DFT results

With DFT (r2SCAN), we obtain for an O atom (bonded to 1 In, 1 Ga and 2 Zn; 3.32 Å from the defect) at an O vacancy holding one H (charge +1; as H on metal; the missing O was bonded to 1 In and 2 Ga; nearest metals Ga at 1.5 Å, Ga at 2.0 Å, In at 2.5 Å, In at 3.2 Å and Ga at 3.6 Å) in amorphous phase of InGaZnO<sub>4</sub> (3 K/ps quench) (remark: not checked against measurements; a learned potential made the glass; includes a lasting rearrangement of the glass; without the cell's charged background, about 0.2 eV higher per unit of positive charge; with the core hole its sign may differ) an initial-state O 1s core-level shift (CLS) from the mean O binding energy in the defect-free film of 0.14 eV and an initial-state ΔBE(O 1s) vs. the same atom without the defect of 0.00 eV.